cinnabar (mercuric sulfide)
functional: r²SCAN
me*: 0.58 m_0
experiment: HgS (sphalerite, F-43m): electron mass 0.045 m_e

strontium gallium tantalate (space group I4/m, #87)
functional: r²SCAN
me*: 1.57 m_0